DFT results

According to hybrid DFT (HSE06), the (C$_{O}$–V$_{O}$) defect complex in α-aluminum(III) oxide (charge +1, spin 1/2, about C1 symmetry, nucleus: Al with 5 O at 1.88 to 2.02 Å and 1 C at 1.99 Å, 1.99 Å from the atom with the most spin) has a quadrupole coupling eQVzz/h of ²⁷Al of -6.88 MHz, a field-gradient asymmetry η of 0.36, a net spin on the atom (in its Voronoi cell) of 0.032 electrons, a net s spin on the atom (in its PAW sphere) of 0.004 electrons, a net p spin on the atom (in its PAW sphere) of 0.008 electrons and a net d spin on the atom (in its PAW sphere) of 0.006 electrons.

According to PBEsol on HSE06 geometries, V$_{N}$ in AlN (aluminium nitride) (charge -2, spin 1/2, about Cs symmetry, nucleus: Al with 4 N at 1.87 to 1.91 Å, 3.35 Å from the atom with the most spin, mean of 2 alike) has a quadrupole coupling eQVzz/h of ²⁷Al of -3.34 MHz and a net spin on the atom (in its Voronoi cell) of 0.006 electrons.